First-principles data

When the etch step (*O)2SiF2 + HCl(g) + NH3(g) → (*O)SiClF2 + *OH + NH3(g) (HCl breaking the Si-O back bond, with NH3 as the proton's relay; once the site has reacted with 1 HF) on low-cristobalite SiO₂(101) carrying 4.9 single silanol (≡Si–OH) sites per nm² (1.63 nm² supercell) is calculated with RPBE//r2SCAN+rVV10 (remark: not checked against measurements; a proton is already shared or passed in the adsorbed state), the co-adsorption energy of both molecules before reaction (negative if bound) is -1.00 eV.
When O-site C with added F close to the a-SiO₂/a-InGaZnO₄ interface (in the amorphous InGaZnO₄, 5.4 Å away from interface 1) is calculated with r²SCAN (remark: one site in one model; includes a wider rearrangement of the stack; an unsure charge correction; its depth differs with its charge; not checked against measurements), the binding energy (positive if bound) relative to a free F atom (Fermi level at the CBM of amorphous InGaZnO4) is 5.75 eV.
When Ir(MeCp)(cod) adsorbed on Ir(211) precovered with 7.7 CO per nm² (1.82 nm² cell, cod: 1,5-cyclooctadiene) is calculated with rev-vdW-DF2, the shortest bond from adsorbate C to surface Ir is 2.18 Å, the longest Ir-C bond length within the adsorbate is 2.42 Å and the longest C-C bond length within the adsorbate is 1.54 Å.
When ferroelectric orthorhombic HfO₂ (space group Pca21) with 1.56% of the anion sites occupied by S (homogeneous switching via polar/spacer layer exchange, stress-free Hf₃₂O₆₃S cell) is calculated with r2SCAN+rVV10, the volume per cation site (at the transition state) is 35.38 Å³ and the theoretical band gap (at the transition state) is 4.51 eV.
When Cl substituting for O in rutile SnO₂ (+1 charge state, 1 × 10²⁰ defects per cm³, excluding scattering by free carriers, isotropic average) is calculated with HSE06 (partly with r2SCAN force constants) + T-matrix and Boltzmann transport (remark: the same calculation in r2SCAN missed its lab check on dopants that give free carriers; the defect's scattering is probably a little low; rough, as an atom is too loosely held to be harmonic), the lattice thermal conductivity at 200 K is 58.7 W/(m K), the lattice thermal conductivity at 400 K is 28.6 W/(m K) and the lattice thermal conductivity at 600 K is 18.9 W/(m K).
We ran HSE06 on r2SCAN geometries on a Zn atom (bonded to 4 O; 3.75 Å from the defect) at interstitial H (charge -1; as H on metal; nearest metals In at 1.8 Å, In at 2.0 Å, Ga at 3.2 Å, Zn at 3.3 Å and Ga at 3.5 Å) in amorphous InGaZnO_x (In/Ga/Zn molar ratio 3/1/1) (remark: such values missed their lab check; a learned potential made the glass; usually not the lowest form at this charge) and found that its quadrupole coupling C_Q of ⁶⁷Zn is 29.6 MHz.
When the gas-phase proton-transfer reaction Nb(NH₂)₂Cl₃ + NH₃ → Nb(NH₂)₃Cl₂ + HCl is calculated with CCSD(T)//ωB97X-D3(BJ) (remark: the same calculation in ωB97M-V missed its lab check on transition metals' reaction enthalpies), the reaction enthalpy at 298 K is 55.8 kJ/mol.
We ran rev-vdW-DF2 on CH4 adsorbed on Al/Ru-terminated RuAl(110) and found that its zero-point energy change on adsorption is 0.01 eV, its net Bader charge on the adsorbate is -0.01 e, its work function change on adsorption (one adsorbate per 1.01 nm²) is -0.26 eV and its highest harmonic wavenumber of the adsorbate is 3072 cm-1.
When the transition state of the gas-phase protolysis V(N(CH3)2)4 + CH3OH → V(N(CH3)2)3(CH3O) + HN(CH3)2 (doublet path) is calculated with ωB97X-D3(BJ), the magnitude of the imaginary frequency is 758 cm-1, the total Hirshfeld charge on the first reactant's atoms is 0.02 e and the net spin population on the first reactant's atoms is 0.97.
We ran GGA-PBEsol on anatase TiO₂:Sc,Li (1 Sc replacing Ti, 1 interstitial Li, 16-formula-unit cell) (most stable arrangement identified, unstressed, Pmm2 (No. 25), ideal anatase frame with a ≤ b) (remark: the same calculation in r2SCAN+rVV10 missed its lab check) and found that its soft-mode frequency along a is 51 cm-1, its soft-mode frequency along b is 65 cm-1, its soft-mode frequency along c is 318 cm-1, its soft-mode share of the ionic permittivity along a is 0.35, its soft-mode share of the ionic permittivity along b is 0.12 and its soft-mode share of the ionic permittivity along c is 0.11.
When La on Zr's site next to a vacancy of O in monoclinic ZrO2 (P21/c) (charge +1, on the O site with 3 Zr at 2.05 to 2.16 Å) is calculated with r²SCAN (remark: such values missed their lab check), the initial-state O 1s binding-energy shift from the perfect crystal (one atom 3.1 Å from the defect's centre) is 0.71 eV, the initial-state O 1s binding-energy shift from the perfect crystal (one atom 3.2 Å from the defect's centre) is -0.13 eV, the initial-state O 1s binding-energy shift from the perfect crystal (one atom 3.3 Å from the defect's centre, the lower in value of 2 sorts there) is -0.06 eV, the initial-state O 1s binding-energy shift from the perfect crystal (one atom 3.3 Å from the defect's centre, the higher in value of 2 sorts there) is 0.22 eV, the initial-state O 1s binding-energy shift from the perfect crystal (one atom 4.0 Å from the defect's centre) is 0.23 eV and the initial-state O 1s binding-energy shift from the perfect crystal (one atom 4.6 Å from the defect's centre) is 0.43 eV.
When Sn substituting for Ta in tetragonal Ta₄N₃ (I4/mmm) (ordered-vacancy NaCl-type structure, most stable of the symmetry-inequivalent sites) is calculated with RPBE on r2SCAN geometries (remark: not checked against measurements), the solution energy (against bulk Sn and bulk Ta) is 4.20 eV.
When one H2 molecule in GeSe₂ glass (closest guest–host pair H···Se at 2.77 Å, in one cell's bottleneck centred 2.59 Å from the nearest atom of the glass without the guest) is calculated with rev-vdW-DF2 on r2SCAN+rVV10 geometries (remark: not checked against measurements; a learned potential made the glass), the barrier to permeation (highest point of the easiest path through the glass, relative to the free gas) is 0.32 eV and the barrier to diffusion (highest point of the easiest path through the glass, relative to the lowest site) is 0.47 eV.
We ran LDA on a bilayer of GaSe-type GaInTe2 (Te-In-Ga-Te from the bottom) on GaSe-type GaInTe2 (Te-Ga-In-Te from the bottom) sliding from AbbA BccB to AbbA CaaC stacking (stacking notation starts at the bottom, capitals mark anions) (remark: not checked against measurements; the LDA lacks long-range dispersion) and found that its interlayer binding energy is 10.62 meV/Å².
We ran LDA on a coherent, periodic (110) multilayer of perovskite-phase BaTiO₃ and BaZrO₃ (2 and 2 cation planes in turn, stress-free, space group Pma2, pseudocubic axes a ≤ b) (remark: not checked against measurements; the cell is polar, so this may be a frozen ferroelectric's response) and found that its ionic polarization from formal charges is 14.7 μC/cm².
When a Cl atom (bonded to Zn of the surface; accepting 2 H bonds from O) of reacted MoO2Cl2 (split into ClHMoO3 (with OH from the slab, with no bond to the surface) and Cl (on Zn)) on ZnO(101̄0) (wurtzite), hydroxylated, with 3.0 terminal OH/nm², 3.0 bridging OH/nm² and 3.0 H₂O/nm² (adsorbed at an areal density of 0.75/nm²) is calculated with r2SCAN+rVV10 (remark: other products may be lower), the bond length Cl-Zn (to the surface) is 2.25 Å, the shortest hydrogen-bond length from H to its acceptor (accepted from O) is 2.31 Å and the height above the adsorbate-free surface's top heavy atom is 0.5 Å.
We ran transition-state theory on RPBE with r2SCAN+rVV10's prefactor on a single Ti adatom on Cu(100) under 3% of biaxial tension (remark: not checked against measurements) and found that its rate per path of hopping in the easiest direction (25 °C) is 42000 s⁻¹, its rate per path of hopping in the easiest direction (100 °C) is 1.6e+06 s⁻¹, its rate per path of hopping in the easiest direction (250 °C) is 1.1e+08 s⁻¹ and its rate per path of hopping in the easiest direction (400 °C) is 1.1e+09 s⁻¹.
When interstitial F in amorphous In-Zn oxide (In:Zn = 1:2) (mean over sites) is calculated with DD-PBE0 + transition-state theory with r2SCAN prefactors (remark: a learned potential made the glass; not checked against measurements; a lower hop is often missed; one hop doesn't show how mobile it is), the log10 of the lowest-barrier hop's rate per second (charge -1, F moves to another place, at 100 °C) is -0.3, the log10 of the lowest-barrier hop's rate per second (charge -1, F moves to another place, at 250 °C) is 3.5 and the log10 of the lowest-barrier hop's rate per second (charge -1, F moves to another place, at 400 °C) is 5.6.
When an interstitial O atom just below the stepped (211) surface of rhodium (areal oxygen concentration 1.4 nm⁻², lowest-energy configuration with the atom 2.15–4.3 Å below the surface) is calculated with rev-vdW-DF2, the largest displacement of a host atom is 0.32 Å and the strain energy of the host lattice is 1.73 eV.
When manganese-doped 4H-SiC (P6_3mc) containing 1.3×10²¹ cm⁻³ of substitutional Mn_Si (2.78% of that sublattice) (neutral dopant in a periodic supercell, quasi-cubic site with 4 C neighbors, undoped r2SCAN lattice parameters, 3m site symmetry, without SOC) is calculated with r²SCAN (remark: not checked against measurements; another form is close in energy, and other methods may prefer it), the mean energy of the minority-spin Mn d level in the conduction band (above the valence band edge) is 2.80 eV, the bottom of the minority-spin Mn d level in the conduction band (above the valence band edge) is 2.41 eV, the top of the minority-spin Mn d level in the conduction band (above the valence band edge) is 3.15 eV, the filling of the minority-spin Mn d level in the conduction band is 0.0 % and the share on Mn of the minority-spin Mn d level in the conduction band is 73 %.
We ran PBEsol at r2SCAN's lattice on C substituting for O adjacent to Zr substituting for Hf in ferroelectric orthorhombic HfO₂ (q = -2, 4-coordinate O site, point group C1) and found that its mean distance from C to 3 Hf neighbours (for the defect's C) is 2.115 Å.
We ran r²SCAN on InP (F-43m) at 6.25% Sb occupancy of the P site (1.2×10²¹ Sb atoms per cm³) (periodic doping with neutral atoms, cell held at the pristine r2SCAN+rVV10 size and shape) (remark: not checked against measurements) and found that its mean linear lattice strain if the cell were freed is 0.658 %, its linear lattice strain per dopant density is 5.37 Å³ and its theoretical change in the band gap from the dopants' lattice strain alone is -0.115 eV.
When the reaction CoH(PF3)4* → CoH(PF3)3* + PF3* on Co/Si-terminated CoSi2(110) is calculated with r2SCAN+rVV10//rev-vdW-DF2 (remark: this method puts whole depositions too far uphill), the reaction energy (each species adsorbed separately) is -2.77 eV.
We ran r2SCAN+rVV10 on N₂ on a GaN(0001) slab with NH₂ on three out of four top Ga atoms and NH₃ on the others (molecular adsorption, coverage 0.95 nm⁻²) (remark: the slab has an unscreened polarization field) and found that its shortest nonbonded distance from adsorbate N to surface H is 2.87 Å and its largest change in N-N bond length on adsorption is 0.000 Å.
When Al(CH3CH(CH2)CH3)F2 adsorbed on Al-terminated NiAl(100) is calculated with RPBE//rev-vdW-DF2 (remark: the same calculation in rev-vdW-DF2 missed its lab check), the adsorption energy (negative if bound) is -1.75 eV and the formation energy (against Al(s), CH4(g), HF(g) and H2(g)) is -1.14 eV.
We ran r²SCAN on In on Si's site next to Te on Si's site in diamond cubic Si (Fd-3m) (in its lowest form at each charge) and found that its transition level above valence band (+1/0) is 0.72 eV, its pressure coefficient of the transition level's height above the valence band (+1/0) is -10 meV/GPa and its pressure coefficient of the transition level's depth below the conduction band (+1/0) is -8 meV/GPa.
When the transition state of the gas-phase reaction Mo(N(CH3)2)4 + Si(NH2)4 → Mo(NHSi(NH2)3)(N(CH3)2)3 + HN(CH3)2 (singlet path; second reactant: a molecular model of an amino group; surface modeled: silicon nitride) is calculated with ωB97X-D3(BJ) (remark: another of the model's groups binds in the highest saddle, which may lie too low), the H-N distance (forming bond) is 1.38 Å and the H-N Mayer bond order (forming bond) is 0.34.
We ran LAK on r2SCAN geometries on InSb (F-43m) with C on 6.25% of the Sb sites (9.0×10²⁰ cm⁻³) (periodic array of neutral dopants, at the undoped r2SCAN+rVV10 lattice, no spin-orbit coupling) (remark: the same calculation in HSE06 missed its lab check; the doped cell's gap is inverted) and found that its rise of the absorption edge is 0.189 eV.
We ran CCSD(T)//ωB97X-D3(BJ) on gaseous Ni(C2H4)(CO)2 (name: dicarbonyl(ethylene)nickel) (remark: not checked against measurements; a large triples correction) and found that its vertical ionization energy is 8.40 eV and its adiabatic ionization energy is 8.01 eV.
We ran r2SCAN on HSE06 geometries on Rh substituting for Ga in monoclinic InGaZnO₄ (P2/m) (Ga and Zn ordered in rows, charge 0, spin 1, about Cs symmetry, nucleus: O with 1 Ga at 1.87 Å, 2 Zn at 1.97 to 2.25 Å and 1 Rh at 2.05 Å, 2.05 Å from the atom with the most spin, mean of 2 alike) (remark: in a test radical the isotropic part was over 25% off the all-electron value) and found that its isotropic ¹⁷O hyperfine coupling a is -33.1 MHz and its axial ¹⁷O hyperfine coupling b (A∥ = a + 2b) is -6.47 MHz.
We ran binary-encounter-Bethe (BEB) theory on G0W0 levels//ωB97X-D3(BJ) on gaseous SiF2(OiPr) (name: difluoro(isopropoxo)silicon) (remark: not checked against measurements) and found that its electron-impact ionization rate coefficient (Maxwellian electrons, kT = 2 eV) is 1.7e-16 m³/s, its electron-impact ionization rate coefficient (Maxwellian electrons, kT = 3 eV) is 1.7e-15 m³/s, its electron-impact ionization rate coefficient (Maxwellian electrons, kT = 5 eV) is 1.3e-14 m³/s and its electron-impact ionization rate coefficient (Maxwellian electrons, kT = 10 eV) is 8.2e-14 m³/s.
When W on the Ru site at the coincidence interface between RuAl(110) and N-terminated TiN(111) (interfacial solute density of one atom per 1.64 nm², 13:21 surface cells in coincidence at 11.3°, TiN side strained by 1.7% and -1.2%) is calculated with r²SCAN (remark: this method missed its lab check; an idealized interface, with no sites tried inside the TiN; the host has moments that may be an artifact), the Rice-Wang change in the work of separation per solute atom (negative if embrittling) (solute on the RuAl fracture surface) is 0.21 eV and the change in the work of separation per area (solute on the RuAl fracture surface) is 0.02 J/m².